Calculated properties

Q: What does optB88-vdW give for Fe4S2TeSe (P4mm)?
A: The density of states N(E) averaged over approximately EF ± 0.4 eV is 0.745 states/eV per atom.

Q: What does r²SCAN give for Ta2MoN3(10-11) surface (P-62m) (t_film = 9.7 Å)?
A: The surface energy σ is 2.1 J/m².

Task: estimate the EAM (force field) result for the (100) surface of Co2Pd2Ni5 (C2/m) (10.2 Å film).
Answer: surface energy σ 2.1 J/m²

Task: estimate the HISS result for BeZn4S5(11-20) surface (R3m) (t_film = 3.7 Å) (remark: doubtful: it includes the strain energy of another functional's geometry).
Answer: surface energy σ 0.4 J/m²

Q: What does r²SCAN give for Ti substituting for Zr (site 2 of 3) in Zr5N2 (P-1) (1 in 20)?
A: The substitution energy E_sub is 0.2 eV.

Q: What does r²SCAN give for Cu9Co2Sb (P-3m1) (remark: not the ground state)?
A: The magnetic moment per atom is 0.3 μB per atom.

Task: estimate the OFR2 result for the (100) surface of YRuSi (P4/nmm) (18.7 Å film) (remark: doubtful: it includes the strain energy of another functional's geometry).
Answer: surface energy σ 1.8 J/m²

Experimentally, GaN (F-43m) has a = 4.503 Å (zincblende, 300 K) and a density of 6.095 g/cm³ (zincblende).
Q: What does HSE give for cubic gallium nitride?
A: The unit-cell edge length a is 4.498 Å, the mass per unit volume is 6.110 g cm⁻³, the mean nearest-neighbour distance is 1.948 Å and the mean nearest-neighbour (NN) distance of gallium for a coordination number of 4 is 1.948 Å.

Task: estimate the HSE result for a Ni-on-Sn substitution in rutile tin dioxide (P4_2/mnm) (1/8 substitution) (remark: doubtful: it includes the strain energy of another functional's geometry).
Answer: substitution energy E_sub 4.5 eV

Q: What does GGA-PBEsol give for a neutral Co vacancy (site 1 of 2) in FeCo4Al5 (P4/mmm) (40-atom cell)?
A: The average outward breathing displacement of the defect's nearest neighbours is -0.028 Å and the maximum change in position of a host atom is 0.035 Å.

Task: estimate the r²SCAN result for a P-on-S substitution in TiNb3S6 (P6_322) (1/24 substitution) (remark: doubtful: the run may have ended in a false, metastable or unconverged electronic or spin state).
Answer: substitution energy E_sub 1.1 eV

Q: What does SG4 give for P substituting for Ge (site 7 of 7) in Ge7Si (Pm) (1 in 28) (remark: doubtful: it includes the strain energy of another functional's geometry)?
A: The substitution energy E_sub is 0.4 eV.

Q: What does r²SCAN give for NbGa (I41/amd)?
A: The mean atomic volume is 17 Å3/atom.

Task: estimate the r²SCAN result for Mn2Hg5(100) surface (P4/mbm) (t_film = 14.6 Å).
Answer: density of states N(E) averaged over approximately EF ± 0.2 eV 0.435 states/eV per atom, degree of spin polarisation around EF -28.39 % and highest spin moment of any atom 4.301 μ_B

Task: estimate the HSE result for gallium diiodide(100) surface (C2) (t_film = 20.6 Å).
Answer: mean nearest-neighbour distance 2.659 Å, height difference between the highest and lowest nuclei in the film 20.80 Å and minimum interatomic distance 2.508 Å

Q: What does r²SCAN give for a Pd-on-Co substitution (site 2 of 3) in Co3NiSi2 (Pmn2_1) (1/12 substitution)?
A: The unit-cell edge length a is 3.721 Å, the b lattice parameter is 4.936 Å, the c is 7.027 Å, the mean dopant-site bond length (CN = 13) is 2.578 Å and the change in average atomic volume is 2.324 %.